r2SCAN+U predicts that CoLiF₄ (P2₁2₁2, No. 18) has a ΔE_f of -2.50 eV per atom.
DFT (r2SCAN) predicts that Ti₃Li₄O₈ (F222, No. 22) has a ΔE_f of -2.92 eV per atom.
DFT-PBEsol predicts that GaMgLiH₆ (C2, No. 5) has a ΔE_f of -0.12 eV per atom.
DFT (r2SCAN) predicts that CdPd₃ (I4/mmm, No. 139) (no spin) has a ΔE_f of -0.30 eV per atom.
r2SCAN+rVV10 gives Cd₂AgTlS₄ (P4̄2c, No. 112) a ΔE_f of -0.48 eV per atom.
DFT (r2SCAN) gives K2W3Mo3Se6 (Pm) a ΔE_f of -0.74 eV per atom.
r2SCAN+U predicts that VLiP₂O₇ (P2₁, No. 4) has a ΔE_f of -2.59 eV per atom.
r2SCAN+rVV10 gives InPd₂BaF (P4/nmm, No. 129) a ΔE_f of -1.55 eV per atom.
DFT (r2SCAN) gives Ti3Co2In3 (P-62m) a ΔE_f of -0.28 eV per atom.
r2SCAN+U gives FeCoSr₂O₆ (I4/mmm, No. 139) a ΔE_f of -2.06 eV per atom.
r2SCAN+D4 predicts that C₄O₂NCl₃ (P2₁, No. 4) has a ΔE_f of -0.26 eV per atom.
DFT (r2SCAN) predicts that FeYCaH₅ (Imm2, No. 44) has a ΔE_f of -0.52 eV per atom.
DFT (r2SCAN) gives cubic Ca₃AsN a ΔE_f of -1.29 eV per atom.
DFT (r2SCAN) gives Be₂ZnN₂ (Imm2, No. 44) a ΔE_f of -0.71 eV per atom.
DFT (r2SCAN) gives Mn4CoCuGa2 (Pmn21) a ΔE_f of -0.17 eV per atom.
HSEsol predicts that Cd₃K₂Te₄ (C222, No. 21) has a ΔE_f of -0.74 eV per atom.
r2SCAN+U gives Pa₂MnO₆ (I4/mmm, No. 139) a ΔE_f of -3.54 eV per atom.
r2SCAN+D4 gives AlBr₃ (P2₁/c, No. 14) a ΔE_f of -1.23 eV per atom. In experiments on it, the formation enthalpy is -123.4 kcal/mol, or -1.338 eV/atom (298 K).
r2SCAN+U predicts that Mn3V2O8 (R-3m) has a ΔE_f of -2.28 eV per atom.
r2SCAN+rVV10 predicts that AuRbBr₃Cl (C2, No. 5) has a ΔE_f of -0.94 eV per atom.
DFT (r2SCAN) gives tetragonal YC₂ a ΔE_f of -0.36 eV per atom. As measured, it has a formation enthalpy of -113 kJ/mol, or -0.3904 eV/atom (tetragonal, 298 K).
r2SCAN0 predicts that LiClO4 (Pnma) has a ΔE_f of -0.62 eV per atom. When it is measured, the formation enthalpy is -368.6 kJ/mol.
DFT (r2SCAN) predicts that double perovskite RuMgLa₂O₆ has a ΔE_f of -2.88 eV per atom.
hybrid DFT (HSE06) gives cristobalite-type BAsO4 (I-4) a ΔE_f of -1.76 eV per atom.
r2SCAN+U predicts that Cr₂Ni₅O₈ (Immm, No. 71) has a ΔE_f of -1.56 eV per atom.
DFT (r2SCAN) predicts that PdK₃O₃ (P1̄, No. 2) has a ΔE_f of -1.18 eV per atom.
DFT (r2SCAN) predicts that Be₁₁Li₂H₂₄ (Cc, No. 9) has a ΔE_f of -0.13 eV per atom.
r2SCAN+U+rVV10 predicts that alpha-MoCl5 (C2/m) has a ΔE_f of -0.90 eV per atom. As measured, MoCl5 (C2/m) has a formation enthalpy of -527.2 kJ/mol, or -0.9107 eV/atom (298 K).
r2SCAN+U gives RbCoO2 (P21/c) a ΔE_f of -1.39 eV per atom.
DFT (r2SCAN) gives CoTi₆Sb (Pm3̄, No. 200) a ΔE_f of -0.23 eV per atom.
DFT-PBE gives Tl₃Pd₄Gd (Im3̄m, No. 229) a ΔE_f of -0.32 eV per atom.
DFT (r2SCAN) predicts that AlK₃Sb₂O₆ (P3̄m1, No. 164) has a ΔE_f of -1.93 eV per atom.